Computed values

SnC (R3m); GGA-PBEsol; theoretical density 6.685 g/cm³; average nearest-neighbor distance ⟨dNN⟩ 2.025 Å; unit-cell parameter a 3.547 Å; c-axis lattice parameter 35.77 Å; mean radius of the first coordination shell around the tin site 2.193 Å
Nb2ZrBa3O9 (P4/mmm, #123); r²SCAN; theoretical density 6.521 g/cm³; average nearest-neighbor distance ⟨dNN⟩ 2.227 Å; unit-cell parameter a 4.130 Å; c-axis lattice parameter 12.43 Å; Zr-site bond length averaged over the 6 nearest neighbours 2.086 Å
Au2GeO2 (C2/c, #15); GGA-PBEsol; theoretical density 10.61 g/cm³; average nearest-neighbor distance ⟨dNN⟩ 2.011 Å; unit-cell parameter a 8.020 Å; cell length b 8.954 Å; c-axis lattice parameter 5.614 Å; conventional unit-cell parameter β 129.3 deg
Pb4ICl7 (Pm); LDA; theoretical density 6.568 g/cm³; average nearest-neighbor distance ⟨dNN⟩ 2.875 Å; unit-cell parameter a 7.561 Å; cell length b 4.447 Å; conventional unit-cell parameter β 90.00 deg